Calculated properties

LaNdZr2O7 (Imma) by r2SCAN (remark: 4f moments left out) → net moment 0.00 μB per atom
ordered Cd$_{0.4}$Zn$_{0.6}$In$_{0.2}$Ga$_{0.8}$AsS (#25) by r2SCAN → bulk modulus 69 GPa
lanthanum rhodium silicide La$_{2}$RhSi$_{3}$ (#191) by r2SCAN, from the optical spectrum → plasma energy of the free electrons 2.66 eV
zinc tungsten molybdenum nitride Zn$_{4}$W$_{4}$Mo$_{3}$N$_{14}$ (#187) by r2SCAN → density 10.16 g/cm³, cohesive energy 5.27 eV/atom
SbSe (#11), temperature: 600, bands: hse06, carriers: electrons, doping: 19 by r2SCAN's bands fitted to HSE06's (with spin-orbit coupling) → band gap of the bands used, in HSE06 with spin-orbit coupling 0.42 eV
Si$_{16}$BC$_{14}$N (#25) by r2SCAN → shear modulus 196 GPa, Young's modulus 454 GPa
double perovskite Ba$_{2}$ScNbO$_{6}$ by DD-r2SCANH with spin-orbit coupling → theoretical band gap 4.94 eV
Tl-In-Pb compound TlIn$_{8}$Pb$_{2}$ (#139) by PBEsol with the coupling to phonons → Sommerfeld coefficient γ 24.47 mJ/(mol K²)
FeB$_{4}$O$_{7}$ (#63) by r2SCAN+U (remark: without LO-TO splitting) → top optical phonon 1189 cm⁻¹
Y2Zr3N6 (C2/m) by r2SCAN with independent particles and HSE06's gap → spread of the onset of absorption between polarisations 0.29 eV, electronic permittivity by independent particles 8.10, limiting solar efficiency of a film 30 nm thick 7.0 %, absorption coefficient at 589 nm 0.61 per μm
mercury gold tin selenide HgAu$_{2}$SnSe$_{4}$ (#82) by r2SCAN+rVV10 → volume 27.4 Å³ per atom
Ra$_{6}$LuAc(BO$_{3}$)$_{6}$ (#148), temperature: 300 by r2SCAN → lattice thermal conductivity along c at 300 K by the Boltzmann equation in r2SCAN 0.89 W/(m K)